With DFT-r2SCAN, we obtain for LaPtO3 [P21/c, No. 14] a shear modulus of 47 GPa and a tensile modulus of 128 GPa. Calculations on chalcopyrite LiInTe2 [I-42d] with DFT-r2SCAN yield a shear modulus of 12 GPa and a tensile modulus of 31 GPa. With r2SCAN+rVV10, we obtain for manganese ditelluride [Pnnm, No. 58] a shear modulus of 23.2 GPa and a tensile modulus of 58.5 GPa. With r2SCAN+rVV10, we obtain for LiAl(CO3)2 [R-3, No. 148] a shear modulus of 64 GPa and a tensile modulus of 157 GPa. With DFT-r2SCAN, we obtain for Th3Ir2AuGa3 [P-62m] a shear modulus of 53 GPa and a tensile modulus of 140 GPa. With r2SCAN+rVV10, we obtain for WXeBr6 [C2/c, No. 15] (nonmagnetic calculation) a shear modulus of 5 GPa and a tensile modulus of 13 GPa. With r2SCAN+rVV10, we obtain for LaPaO4 [I41/amd, No. 141] a shear modulus of 66 GPa and a tensile modulus of 177 GPa. Calculations on VOs [Pm-3m] with DFT-PBE yield a shear modulus of 116 GPa and a tensile modulus of 307 GPa. Calculations on Yb2AsI [R-3m, No. 166] with DFT-r2SCAN yield a shear modulus of 26.8 GPa and a tensile modulus of 64 GPa. Calculations on cesium hexachlorouranate(IV) [P-3m1, No. 164] with r2SCAN+rVV10 yield a shear modulus of 9 GPa and a tensile modulus of 24 GPa. Calculations on BiRhSe [P213] with DFT-r2SCAN yield a shear modulus of 63 GPa and a tensile modulus of 158 GPa. Calculations on SrBC2I [P21, No. 4] with DFT-r2SCAN yield a shear modulus of 38 GPa and a tensile modulus of 88 GPa. With DFT-r2SCAN, we obtain for NiIr2 [P4/mmm, No. 123] a shear modulus of 162 GPa and a tensile modulus of 417 GPa. With r2SCAN+rVV10, we obtain for α-lithium metaborate (nonmagnetic calculation) a shear modulus of 42.5 GPa and a tensile modulus of 106 GPa. With DFT-r2SCAN, we obtain for Cr2CoB2 [Immm, No. 71] a shear modulus of 186.3 GPa and a tensile modulus of 443 GPa. Calculations on NbTcN [P4/nmm, No. 129] (nonmagnetic calculation) with DFT-r2SCAN yield a shear modulus of 166 GPa and a tensile modulus of 424 GPa.